amorphous SiO₂ film surface with an areal OH density of 4.1/nm², reaction W(CO)6 → W(CO)5* + CO at a full inhibitor layer of (dimethylamino)trimethylsilane (bound by SiMe3(NMe2) + H* → SiC3H9* + C2H7N; 2.8 per nm²), less one molecule per cell,, 1.45 nm² cell by optB88-vdW//r²SCAN+rVV10 (remark: not checked against measurements; one patch of a glass that a learned potential made; the slab has a lower form) → transition-state energy referenced to the reactants at infinite separation 0.81 eV, activation barrier from the adsorbed state 1.61 eV, ΔE‡ shift of the TS level by the inhibitor (inhibited − uninhibited, best site on each) 0.48 eV, reaction energy from the separated reactants to the adsorbed products 0.46 eV, reaction energy to the fully separated products, referenced to the separated reactants 0.69 eV